First-principles data

LiAl(SO₄)₂ [C2/m] / r²SCAN / calculated smallest valence-to-conduction band separation at the same k-point 6.95 eV
NbNi₆Cu [P6̄m2] / r²SCAN / CIELAB lightness L* 83 / color coordinate a* 0.00 / b* coordinate in CIELAB colour space 0.00 / CIE 1976 a,b chroma 0.00
Cs₂BaIn₂Br₆ [C2/m] / r2SCAN+rVV10 / electron density-of-states effective mass 1.9 m₀ / effective density of states in the conduction band at room temperature 6.4e+19 per cm³ / energy offset of the second conduction band from the first 0.38 eV / valence-band hole effective mass 1.4 m₀ / effective hole mass for density of states calculations 2.1 m₀ / valence-band effective DOS at room temperature 7.5e+19 per cm³
SrRhPdSb₂ [P4/nmm] / r²SCAN / reflectance at a wavelength of 450 nm 29 % / reflectance at a wavelength of 550 nm 43 % / reflectance at a wavelength of 633 nm 58 % / reflectance at a wavelength of 650 nm 61 %
Mg6NiCoO8 [P4/mmm] / r2SCAN+U / bulk modulus B 175 GPa
YNiAl₂ [Cmcm] / r²SCAN / interband contribution to ε_2 at 0.5 eV 36 / interband contribution to ε_2 at 0.75 eV 23 / interband contribution to ε_2 at 1 eV 18 / interband contribution to ε_2 at 1.25 eV 28 / interband contribution to ε_2 at 1.5 eV 30 / interband contribution to ε_2 at 2 eV 18
Y6CoTe2 [Amm2] / r2SCAN+rVV10 / average volume of yttrium atoms by Bader partitioning 21.1 Å³ / average volume of cobalt atoms by Bader partitioning 33.6 Å³ / average volume of tellurium atoms by Bader partitioning 39.3 Å³
BaPtP2 [P2/m] / r²SCAN / bare plasma frequency ω_pl 1.79 eV / Fermi velocity v_F (rms) 5.52 ×10⁵ m/s / resistivity–mean free path product (ρλ) 93.6 ×10⁻¹⁶ Ω m² / smallest principal plasma frequency 1.16 eV / max. plasma freq. 2.19 eV / resistivity × MFP along the best axis 59.5 ×10⁻¹⁶ Ω m²
LaPtAuSi₂ [P4/nmm] / r²SCAN / V_zz(La) 3.45 ×10²¹ V/m² / lanthanum electric field gradient (EFG) asymmetry parameter 0.00 / La NQCC (absolute value) 17.2 MHz / highest ν_NQR(La) 3.68 MHz
Gd3ONS2 [C2/m] / r²SCAN / electron density-of-states effective mass 1.9 m₀ / effective density of states in the conduction band at room temperature 6.3e+19 per cm³ / splitting between the lowest CB and the next like-spin CB 0.06 eV / valence-band hole effective mass 1.8 m₀ / effective hole mass for density of states calculations 2.7 m₀ / valence-band effective DOS at room temperature 1.1e+20 per cm³
U₂Co₂Al [P4/mbm] / r²SCAN / number of 6d electrons per uranium atom in filled states 3.1 / U 6d-band center vs. E_F (occupied states) -2.76 eV / number of 5f electrons per uranium atom in filled states 2.9 / U 5f-band center vs. E_F (occupied states) -1.01 eV / number of 3d electrons per cobalt atom in filled states 7.8 / Co 3d-band center vs. E_F (occupied states) -2.26 eV
Ag₇Hf₆F₃₁ [R3̄] / r2SCAN shifted to the HSE06 gap / ordinary refractive index at 589 nm 1.66 / refractive index n in the crystallographic c direction at λ = 589 nm 1.67
Zr₈ON₂ [C2/m] / r²SCAN / volume-normalized absorption cross section of a small nanosphere in water (400–700 nm) 15 μm²/μm³ / volume-normalized absorption cross section of a small nanosphere in water (700–1350 nm) 5.6 μm²/μm³
Cs4AsBr [C2/c] / r2SCAN+rVV10 / average volume of cesium atoms by Bader partitioning 45.3 Å³ / average volume of arsenic atoms by Bader partitioning 62.7 Å³ / average volume of bromine atoms by Bader partitioning 42.7 Å³
TiVO₄ [P2₁/c] / r2SCAN+U / site-projected magnetic moment of V 0.78 Bohr magnetons
Ba₃La₂MoO₉ [P3̄m1] / r²SCAN / cell volume per atom 17.3 Å³ per atom